Relaxed structures from a DFT study of the aqueous equilibrium [Ru(C2H3O2)2(H2O)4]⁺ + C2H3O2⁻ ⇌ [Ru(C2H3O2)3(H2O)3] + H2O; ligand, in any protonation state: acetate

They can include metastable forms and fragments. Learned potentials proposed many of the starting structures.

A dissolved species (6 C, 15 H, 9 O and 1 Ru atoms, doublet), relaxed in B3LYP-D4 in a continuum of water:
31
pbc="F F F"
Ru -0.226 -0.362 0.352
O -1.821 0.811 0.793
C -1.924 1.675 1.753
C -3.205 2.468 1.757
O -1.048 1.856 2.624
H -3.237 3.161 2.605
H -4.061 1.777 1.803
H -3.286 3.027 0.812
O 0.721 1.189 -0.521
C 0.783 1.444 -1.791
C 1.654 2.617 -2.155
O 0.175 0.792 -2.664
H 1.264 3.523 -1.666
H 1.683 2.764 -3.241
H 2.672 2.45 -1.77
O 1.334 -1.557 -0.193
C 1.341 -2.841 -0.305
C 2.553 -3.428 -0.98
O 0.413 -3.577 0.105
H 3.468 -2.951 -0.601
H 2.598 -4.514 -0.831
H 2.488 -3.213 -2.059
O -1.234 -0.943 -1.392
O -1.136 -1.961 1.307
O 0.795 0.146 2.11
H -0.633 -2.759 0.914
H 0.204 0.882 2.473
H -2.18 -0.719 -1.363
H 1.661 0.547 1.924
H -0.81 -0.327 -2.07
H -1.005 -1.977 2.27

A dissolved species (6 C, 15 H, 9 O and 1 Ru atoms, doublet), relaxed in B3LYP-D4 in a continuum of water:
31
pbc="F F F"
Ru -0.428 0.05 -0.461
O 0.789 0.407 1.085
C 1.494 -0.464 1.746
C 2.339 0.13 2.843
O 1.498 -1.684 1.507
H 2.864 -0.654 3.402
H 3.071 0.822 2.397
H 1.704 0.719 3.522
O -2.048 0.301 0.733
C -2.804 -0.625 1.237
C -3.952 -0.113 2.071
O -2.628 -1.846 1.059
H -3.562 0.527 2.877
H -4.531 -0.941 2.496
H -4.604 0.514 1.442
O 1.167 -0.21 -1.687
C 1.861 0.714 -2.274
C 3.046 0.211 -3.058
O 1.6 1.932 -2.208
H 3.521 1.025 -3.619
H 2.728 -0.589 -3.743
H 3.773 -0.227 -2.357
O -0.505 2.144 -0.739
O -1.714 -0.187 -2.086
O -0.392 -2.041 -0.272
H 0.316 2.286 -1.307
H -0.356 2.627 0.091
H -1.618 -1.01 -2.595
H -1.738 0.543 -2.728
H 0.346 -2.16 0.389
H -1.239 -2.202 0.234

A dissolved species (6 C, 15 H, 9 O and 1 Ru atoms, doublet), relaxed in B3LYP-D4 in a continuum of water:
31
pbc="F F F"
Ru -0.305 0.276 -0.388
O 0.848 0.643 1.221
C 1.565 -0.223 1.873
C 2.426 0.371 2.958
O 1.563 -1.446 1.641
H 2.973 -0.411 3.498
H 3.138 1.08 2.506
H 1.796 0.942 3.656
O -1.97 0.638 0.71
C -2.796 -0.244 1.181
C -3.992 0.332 1.895
O -2.638 -1.476 1.072
H -3.649 0.972 2.723
H -4.641 -0.463 2.281
H -4.557 0.972 1.199
O 1.387 0.063 -1.505
C 1.518 -0.564 -2.623
C 2.936 -0.752 -3.097
O 0.55 -0.98 -3.302
H 2.966 -1.333 -4.027
H 3.522 -1.259 -2.315
H 3.394 0.236 -3.263
O -0.284 2.364 -0.74
O -1.472 -0.048 -2.072
O -0.338 -1.783 -0.112
H 0.517 2.797 -0.396
H -1.028 2.815 -0.303
H -0.8 -0.471 -2.716
H -1.81 0.761 -2.492
H 0.388 -1.905 0.566
H -1.208 -1.905 0.37

A dissolved species (6 C, 15 H, 9 O and 1 Ru atoms, doublet), relaxed in B3LYP-D4 in a continuum of water:
31
pbc="F F F"
Ru -0.697 -0.1 0.494
O 0.069 0.988 -1.002
C -0.579 1.546 -1.982
C 0.293 2.316 -2.94
O -1.811 1.475 -2.133
H 0.823 3.11 -2.391
H 1.057 1.643 -3.359
H -0.304 2.755 -3.748
O 1.115 0.142 1.471
C 1.479 1.17 2.145
C 2.889 1.154 2.68
O 0.748 2.173 2.354
H 3.524 1.728 1.984
H 3.282 0.132 2.748
H 2.931 1.65 3.66
O 0.159 -1.781 -0.216
C -0.355 -2.65 -1.033
C 0.578 -3.771 -1.415
O -1.519 -2.597 -1.47
H 1.503 -3.351 -1.838
H 0.857 -4.332 -0.509
H 0.105 -4.447 -2.138
O -2.546 -0.417 -0.475
O -1.486 1.601 1.345
O -1.39 -1.205 2.122
H -0.663 2.031 1.781
H -0.935 -1.044 2.967
H -2.512 0.288 -1.179
H -2.369 -1.28 -0.949
H -2.345 -1.156 2.3
H -1.9 2.228 0.729

A dissolved species with 12 outer waters (6 C, 39 H, 21 O and 1 Ru atoms, doublet), relaxed in B3LYP-D4 in a continuum of water:
67
pbc="F F F"
Ru -0.054 0.273 0.198
O -1.765 1.279 0.668
C -1.962 2.181 1.566
C -3.37 2.718 1.625
O -1.081 2.594 2.355
H -3.442 3.56 2.324
H -4.042 1.909 1.953
H -3.694 3.028 0.621
O 0.68 1.909 -0.75
C 0.913 2.017 -2.026
C 1.609 3.287 -2.438
O 0.566 1.165 -2.862
H 0.89 4.119 -2.36
H 1.966 3.216 -3.472
H 2.442 3.505 -1.756
O 1.638 -0.745 -0.402
C 1.794 -2.02 -0.496
C 3.081 -2.482 -1.125
O 0.951 -2.846 -0.074
H 3.911 -2.244 -0.44
H 3.061 -3.563 -1.306
H 3.26 -1.939 -2.064
O -0.988 -0.436 -1.53
O -0.737 -1.387 1.223
O 0.856 0.907 1.926
H -0.237 -2.133 0.769
H 0.3 1.667 2.249
H -1.952 -0.172 -1.596
H 1.825 1.159 1.87
H -0.489 0.065 -2.24
H -0.438 -1.421 2.187
O 3.292 4.05 2.222
H 3.145 4.342 3.134
H 2.407 4.122 1.779
O -3.576 0.148 -1.601
H -3.849 1.073 -1.689
H -4.142 -0.383 -2.22
O -3.792 -3.43 -1.431
H -3.702 -2.858 -0.634
H -2.909 -3.365 -1.871
O 3.801 0.912 -0.787
H 4.556 0.353 -1.021
H 3.03 0.298 -0.758
O 2.917 -1.238 2.97
H 3.175 -0.332 2.698
H 3.573 -1.499 3.634
O 0.376 -4.999 -1.644
H 0.68 -4.34 -0.976
H -0.124 -5.657 -1.138
O 0.27 -1.655 3.636
H -0.009 -0.979 4.272
H 1.225 -1.462 3.457
O 0.889 4.124 0.916
H 0.895 3.373 0.28
H 0.201 3.853 1.552
O -1.363 -3.052 -2.674
H -0.746 -3.744 -2.345
H -1.095 -2.224 -2.227
O -3.528 -1.551 0.644
H -2.586 -1.532 0.91
H -3.6 -0.834 -0.021
O -4.974 -1.624 -3.095
H -5.935 -1.602 -2.967
H -4.647 -2.359 -2.511
O 3.45 1.346 1.89
H 3.699 1.243 0.939
H 3.502 2.316 2.081
